| crystal | system | functional | remark | result |
|---|---|---|---|---|
| free pair of neutral ruthenium and rhodium atoms | lowest electronic state found, positive when Rh carries the partial positive charge | scalar-relativistic r²SCAN | - | electric dipole moment at an internuclear distance of 1.3 Å -0.24 D; electric dipole moment at an internuclear distance of 1.4 Å -0.16 D; electric dipole moment at an internuclear distance of 1.5 Å -0.12 D; electric dipole moment at an internuclear distance of 1.6 Å -0.52 D; electric dipole moment at an internuclear distance of 1.8 Å -0.08 D; electric dipole moment at an internuclear distance of 2 Å -0.28 D |
| a-Al₂O₃ slab with 7.2 surface OH per nm² | bis(ethylcyclopentadienyl)ruthenium adsorbed on a full inhibitor layer of aniline (bound by aniline + OH* → C6H6N* + H2O; 4.5 per nm²), in-plane cell area 1.11 nm² | transition-state theory on r²SCAN+rVV10 | not checked against measurements; one patch of a glass that a learned potential made; the slab has a lower form; with estimated vibrations | Arrhenius desorption activation energy of the intact molecule at 250 °C 0.57 eV; log10 of the frequency factor for molecular desorption in s⁻¹ at 250 °C 18.2; 150 °C rate constant for desorption as the intact molecule, as log10(k/s⁻¹) 11.4; 250 °C rate constant for desorption as the intact molecule, as log10(k/s⁻¹) 12.7 |
| the aqueous oxidation of the Si-Si bond of Si(OH)3-SiH3 (a cluster model of silicon) by Br2 | 3 further explicit waters, etchant at 1 mol/L, one-step oxidation | ωB97M-V/SMD//B3LYP-D4 | this method missed its lab check | electronic energy of the transition state relative to the separated reactants (2 Si-Br bonds form, Si-Si breaks and Br-Br breaks) 19.9 kJ/mol; E_elec(PC) rel. to isolated reactants -423.0 kJ mol⁻¹ |
| amorphous InGaZnO4 of low density (5.53 g/cm³) | 13 non-hydroxyl O atoms (those within 4 Å of the defect) at interstitial H (charge -1; as a hydroxyl; nearest metals Zn at 2.4 Å, Zn at 2.5 Å, Zn at 2.6 Å, In at 3.3 Å and Ga at 3.4 Å) | DFT-r2SCAN | not checked against measurements; a learned potential made the glass; it may ionize in a larger cell; metals trap two of the electrons, and in HSE06 such forms are almost never as stable as charge +1; includes a lasting rearrangement of the glass; without the cell's charged background, about 0.2 eV higher per unit of positive charge | average defect-induced change in the initial-state O 1s binding energy of the same atoms -0.28 eV |
| polar o-phase (Pca21) ZrO₂ (100) film with 6 layers of metal ions and vacuum on both sides | polar axis along c, each face with 1 extra O in peroxide form per 26 Å² surface cell | r²SCAN+rVV10 | not checked against measurements; it may have no barrier to the lower form; only metastable | diagonal component of the surface stress tensor along the 5.06 Å cell edge (tension positive) 0.65 N/m; surface stress component perpendicular to the 5.06 Å axis (positive in tension) 0.81 N/m; abs. shear surface stress (along the 5.06 Å cell axis) 5.19 N/m |
| In-doped wurtzite AlN with In on 16.7% of cation sites, confined to alternate (0001) planes | lowest unconstrained ferroelectric switching pathway identified for 48 f.u., Al₄₀In₈N₄₈ supercell, zero external stress | r²SCAN+rVV10 | not checked against measurements | ferroelectric switching barrier 96.3 meV per formula unit |
| methylated amorphous SiO₂ as a model for SiOCH, with 2.8 Si–CH₃ nm⁻² and 1.4 OH nm⁻² | (1,3-cyclohexadiene)(p-cymene)ruthenium adsorbed, in-plane cell area 1.45 nm² | transition-state theory on rev-vdW-DF2//r²SCAN+rVV10 | not checked against measurements; one patch of a glass that a learned potential made; the slab may have a lower form | Arrhenius desorption activation energy of the intact molecule at 250 °C 0.67 eV; 150 °C rate constant for desorption as the intact molecule, as log10(k/s⁻¹) 11.0; 250 °C rate constant for desorption as the intact molecule, as log10(k/s⁻¹) 12.6 |
| O₃ adsorbed on TiN(111) whose next N layer is made up entirely of O, with one H per three O, attached to O | molecularly adsorbed at 1.08 per nm² | r²SCAN+rVV10 | an idealized termination; at best metastable, as a reacted form is lower in r2SCAN+rVV10; a bond of the surface opens | shortest O-Ti bond length between adsorbate and surface 1.91 Å; shortest hydrogen bond donated by surface O-H groups, H···O distance 2.25 Å; maximum adsorption-induced O–O bond length change 0.208 Å |